rubidium hexafluoroarsenate (R-3) by DFT-LDA → mean atomic volume 13.7 A^3/atom
SnGe2Si3N8 (C2), -2.4% biaxial strain in the (001) plane by PET-OMat-S (machine-learned potential) → strain energy E_s 17.39 meV/atom, mean in-plane stress (negative in compression) -10.61 GPa